Within DD-r2SCAN, a Sn substitutional on Zn in ZnTe (global-minimum configuration found for each charge state) (remark: not checked against measurements) is found to have a triply degenerate eigenvalue of the elastic dipole tensor (q = 0, > 0 for dilatation of the crystal) of 9.1 eV. An Os substitutional in Ge (global-minimum configuration found for each charge state) was studied in r²SCAN, where its triply degenerate eigenvalue of the elastic dipole tensor (q = 0, > 0 for dilatation of the crystal) equals -1.4 eV.